| Crystal | Method | Remark | θ_c [deg] |
|---|---|---|---|
| interface between iridium (001) and tantalum nitride (001) (rock salt structure) | r2SCAN+rVV10 | this method failed its lab check | 65 |
| Al3Sc(111) on TaN(001) (rock salt structure) | r2SCAN+rVV10 | this method failed its lab check | 62 |